AgZn2InSe4 in I-42m (temperature: 900, bands: hse06, doping: 19) was studied in Boltzmann transport at a constant relaxation time (r2SCAN's bands fitted to HSE06's, with spin-orbit coupling), where its Seebeck coefficient with 10¹⁹ electrons per cm³ at 900 K from the bands alone equals -188 μV/K, its conductivity mass with 10¹⁹ electrons per cm³ at 900 K equals 0.16 mₑ, its complexity factor with 10¹⁹ electrons per cm³ at 900 K equals 0.8, its peak power factor with electrons at 900 K for 10 fs equals 6.7 μW/(cm K²), its peak power factor with electrons at 900 K for 10 fs along the best axis equals 6.7 μW/(cm K²) and its ratio of the best axis's peak power factor with electrons at 900 K to the worst axis's at that doping equals 1.0.
MnSnF$_6$ in R-3 was studied in r2SCAN+U, where its formation energy equals -2.85 eV per atom.
Within r2SCAN meta-GGA, monoclinic LaBO$_3$ is found to have a formation energy of -3.33 eV per atom.
Y$_3$GaO in Pnma (wavelength: 555, thickness: 200) was studied in r2SCAN meta-GGA, where its yellowness b* equals 5, its chroma C* equals 5, its share of sunlight that a flat surface absorbs equals 53 %, its transmittance of daylight through a film 200 nm thick equals 0.00 %, its width of the hyperbolic range of photon energy equals 0.00 eV and its contrast of the reflectance between polarisations at 555 nm equals 10 points.